Simulation summary

| Crystal | Space group | Functional | Remark | Result |
|---|---|---|---|---|
| Pm-3m BaZrO3(110) on P42/nmc ZrO2(001), fit 3 | - | r2SCAN+rVV10 | - | work per unit area to separate the interface into two free surfaces 2.07 J/m²; smallest cross-interface atomic separation 2.04 angstrom; interfacial dipole energy -1.83 eV |
| Fm-3m ThSe(100) on F-43m CdS(110), fit 2 | - | r2SCAN+rVV10 with HSE06 band edges | this method failed a lab check: a barrier's change between two metals on one substrate | Schottky barrier Φn 0.145 eV; Schottky barrier Φp 1.96 eV |
| I41md NbAs(001)/F-43m BP(110) stack | - | r2SCAN+rVV10 with HSE06 band edges | this method failed a lab check: a barrier's change between two metals on one substrate | Schottky barrier Φn 1.35 eV; Schottky barrier Φp 0.605 eV |
| P42/mnm SnO2(110) with an I-42d AgGaTe2(101) overlayer | - | r2SCAN+rVV10 with HSE06 band edges | - | barrier height for holes going from AgGaTe2 to SnO2 3.18 eV; barrier height for electrons going from SnO2 to AgGaTe2 1.38 eV |
| Fm-3m Pt(110) on Pm-3m MgAu(110) | - | r2SCAN+rVV10 | - | work per unit area to separate the interface into two free surfaces 3.38 J/m²; smallest cross-interface atomic separation 2.52 angstrom; CPD 1.25 eV |
| vertical PbI2/PtSeS heterostructure of monolayers | - | r2SCAN+rVV10 with HSE06 band edges | - | barrier height for electrons going from PtSeS to PbI2 0.333 eV |
| vertical CaFI/SnS2 heterostructure of monolayers | - | HSE06 with r2SCAN's spin-orbit shift | - | calculated energy gap of SnS2 2.46 eV; calculated energy gap of CaFI 5.25 eV |
| Fm-3m PbTe(110) with a Pnma MoO3(100) overlayer | - | r2SCAN+rVV10 with HSE06 band edges | - | barrier height for holes going from MoO3 to PbTe -3.21 eV; barrier height for electrons going from PbTe to MoO3 -0.388 eV |
| Tm2Co2Al | Immm, no. 71 | DFT-r2SCAN | 4f levels left out | calculated band-gap energy 0.00 eV |
| P63/mmc Ta2GaC(0001) on I-42d CuGaS2(101) | - | r2SCAN+rVV10 | - | smallest cross-interface atomic separation 2.45 angstrom; interfacial dipole energy -0.352 eV |
| InAl3P4 | P-43m | DFT-HSE06 | - | calculated band-gap energy 2.40 eV |
| C2/m Ga2O3(100) with an I41/amd ZrSiO4(110) overlayer | - | r2SCAN+rVV10 with HSE06 band edges | - | barrier height for holes going from ZrSiO4 to Ga2O3 -1.31 eV; barrier height for electrons going from Ga2O3 to ZrSiO4 1.01 eV |
| selenious anhydride | P42/mbc, no. 135 | r2SCAN+rVV10 | - | r2SCAN+rVV10 work of adhesion Wad with Ag(111) 0.45 J/m²; interface energy with Ag(111) (r2SCAN+rVV10) 1.17 J/m²; wetting ratio Wad/2γ with Ag(111) (r²SCAN+rVV10) 0.19 |
| ReSi/SiGe(110) interface | - | r2SCAN with HSE06 band edges | - | Schottky barrier Φn 0.765 eV; Schottky barrier Φp 0.269 eV |
| Sr(111)/rock salt-type HfC(001) stack | - | r2SCAN+rVV10 | - | reversible work per unit area to separate the interface into two free surfaces 1.23 J/m²; W_adh (upper limit 2 × metal surface energy) 0.859 J/m²; θc 0 degrees; interfacial distance 2.67 angstrom |
| monolayer antimonene on CoSi2(111) | - | r2SCAN+rVV10 | - | unrelaxed W_sep 0.428 J/m²; interlayer distance 2.85 angstrom; contact work function 5.02 eV; ΔE_vac on adding the sheet -0.489 eV |
| P63/mmc Tc(0001) on Immm K2PtS2(011) | - | r2SCAN+rVV10 | - | smallest cross-interface atomic separation 2.38 angstrom; interfacial dipole energy 3.05 eV |
| Pmmn Cu3Al(001) on Fm-3m YP(100) | - | r2SCAN+rVV10 | - | work per unit area to separate the interface into two free surfaces 1.98 J/m²; smallest cross-interface atomic separation 2.25 angstrom; CPD 0.883 eV |
| Fm-3m PbSe(110) with a F-43m GaP(110) overlayer | - | r2SCAN+rVV10 with HSE06 band edges | - | barrier height for holes going from GaP to PbSe -0.195 eV; barrier height for electrons going from PbSe to GaP 1.71 eV |
| I-42d CuGaSe2(110) on F-43m NbRuSb(110) | - | r2SCAN+rVV10 | - | work per unit area to separate the interface into two free surfaces 1.67 J/m²; smallest cross-interface atomic separation 2.50 angstrom; interfacial dipole energy 0.878 eV |
| CdIn2GeN4 | I-42m, no. 121 | HSE06 with spin-orbit coupling where it matters, at 300 K | - | m*_DOS,e (HSE06) 0.11 mₑ |
| Pmmn Cu3Sn(001) on Fm-3m Al(100) | - | r2SCAN+rVV10 | - | work per unit area to separate the interface into two free surfaces 1.86 J/m²; smallest cross-interface atomic separation 2.53 angstrom; CPD 0.254 eV |
| In0.3125Ga0.6875P–Al0.0625Ga0.9375As heterointerface (substrate: Al0.25Ga0.75As(001)) | - | HSE06 with spin–orbit coupling | - | barrier height for electrons going from In0.3125Ga0.6875P to Al0.0625Ga0.9375As -0.220 eV; barrier height for holes going from In0.3125Ga0.6875P to Al0.0625Ga0.9375As -0.359 eV; calculated energy gap of In0.3125Ga0.6875P 1.95 eV; calculated energy gap of Al0.0625Ga0.9375As 1.37 eV |
| Cmcm ScGe(001) on P21 AsS2(100) | - | r2SCAN+rVV10 | - | smallest cross-interface atomic separation 2.39 angstrom; interfacial dipole energy -1.09 eV |